Computed values

TlHoTe2 (R-3m); r2SCAN+rVV10; shear modulus 23 GPa; Young's modulus 56 GPa
Mg-Ag compound Mg3Ag2 (R-3m); DFT-r2SCAN; shear modulus 30 GPa; Young's modulus 77 GPa
calcium indium nitride Ca2InN (Cmcm); DFT-PBEsol; shear modulus 33 GPa; Young's modulus 81 GPa
Rb8Li8Mg7MoO16 (P1); DFT-r2SCAN; shear modulus 23 GPa; Young's modulus 61 GPa